{"formula": "CsVOBrCl3", "sg": "P1", "case": "+2% biaxial strain in the (100) plane", "xc": "DFT-LDA", "energy relative to the unstrained cell [meV/atom]": 1.187, "mean in-plane stress, positive in tension [GPa]": 0.370}
{"formula": "NbNi2Al3", "sg": "P4/mmm", "xc": "r2SCAN meta-GGA", "density of states within about 0.2 eV of the Fermi level [states/eV per atom]": 0.385, "Drude plasma energy (mean over directions) [eV]": 4.858, "Drude plasma energy (in the basal plane) [eV]": 4.827, "Drude plasma energy (along c) [eV]": 4.920, "resistivity times mean free path, ρλ (mean over directions) [10⁻¹⁶ Ω m²]": 12.62, "resistivity times mean free path, ρλ (in the basal plane) [10⁻¹⁶ Ω m²]": 12.90}
{"formula": "NbHfCo4Si4", "sg": "Cmmm", "case": "under uniaxial strain of +2.4% in the [100] direction, other dimensions fixed", "xc": "v2-sregTM", "density of states within about 0.2 eV of the Fermi level [states/eV per atom]": 0.484}
{"formula": "Mo2TiSi6", "sg": "C222", "xc": "HSE06 hybrid DFT", "density of states within about 0.2 eV of the Fermi level [states/eV per atom]": 0.175}
{"formula": "TlHg2LiTe2Se2", "sg": "C2", "xc": "r2SCAN meta-GGA", "mean electron mass [m_e]": 0.05}
{"formula": "L12 Pd3Mn", "sg": "Pm-3m", "xc": "PBEsol+DMFT", "largest lasting moment of a d shell in the paramagnet [μB]": 4.114, "largest instantaneous moment of a d shell [μB]": 4.194}
{"formula": "AlGaMg", "sg": "I4mm", "xc": "rev-vdW-DF2", "density of states within about 0.2 eV of the Fermi level [states/eV per atom]": 0.391, "mean Fermi velocity [10⁵ m/s]": 11.34}
{"formula": "Sr4AsSe2I", "sg": "P2/m", "xc": "HSE06 hybrid DFT", "energy of formation [eV/atom]": -1.9}
{"formula": "antimony trifluoride", "sg": "Ama2", "case": "at a pressure of 1 GPa", "xc": "HSE06+D3", "calculated smallest direct gap [eV]": 6.118}
{"formula": "Ga3AlP2As2", "sg": "Fmm2", "case": "+1.8% shear strain between [010] and [001]", "xc": "WC", "calculated band gap [eV]": 1.2}
{"formula": "AuPdPtZr", "sg": "Pmmm", "xc": "DFT-LDA", "density of states within about 0.2 eV of the Fermi level [states/eV per atom]": 1.184, "mean Fermi velocity [10⁵ m/s]": 2.175}
{"formula": "Al3FeTaZr", "sg": "R3m", "xc": "PBEsol+DMFT", "largest lasting moment of a d shell in the paramagnet [μB]": 1.334, "largest instantaneous moment of a d shell [μB]": 2.090, "mass enhancement of the quasiparticles": 2.192}
{"formula": "InWTi2", "sg": "P4/mmm", "xc": "DFT (PBEsol)", "volume [Å³/atom]": 17}
{"formula": "CsK2OI", "sg": "P4/mmm", "xc": "HSE06 hybrid DFT", "calculated smallest direct gap [eV]": 1.626}
{"formula": "AuNiTi2", "sg": "P4mm", "xc": "HSE06 hybrid DFT", "remark": "without LO-TO splitting", "top optical phonon [cm-1]": 314}
{"formula": "GdCuO2", "sg": "P63/mmc", "case": "-3% biaxial strain in the (0001) plane", "xc": "DFT (PBEsol)", "strain normal to the (0001) plane [%]": 2.162}
{"formula": "ZnSc2O", "sg": "R3m", "xc": "DFT (PBEsol)", "lowest optical phonon at the zone centre (negative if imaginary) [cm⁻¹]": 111.2}
{"formula": "InNi6Ta", "sg": "P4/mmm", "xc": "r2SCAN meta-GGA", "energy of formation [eV/atom]": -0.2}
{"formula": "double perovskite TaScBa2O6", "sg": "Fm-3m", "xc": "HSE06+BSE", "binding energy of the lowest direct exciton [eV]": 0.567, "refractive index at 589 nm with excitons": 2.180}
{"formula": "Al3P2As", "sg": "Imm2", "xc": "PET-MAD-S 1.6 (machine-learned potential)", "volume [Å³/atom]": 21}
{"formula": "ordered Zn0.5Hg0.5SnO3", "sg": "R3", "case": "lattice fixed to that of ZnHgPb2O6", "xc": "GW (G0W0@r2SCAN)", "calculated smallest direct gap [eV]": 1.073}
{"formula": "FrNS3", "sg": "R3m", "xc": "DFT (PBEsol)", "density of states within about 0.2 eV of the Fermi level [states/eV per atom]": 0.244}
{"formula": "IrSrRbH6", "sg": "F-43m", "xc": "DFT-LDA", "volume [Å³/atom]": 13}
{"formula": "InLi2RbBr4Cl2", "sg": "P-1", "xc": "r2SCAN meta-GGA", "energy of formation [eV/atom]": -1.7}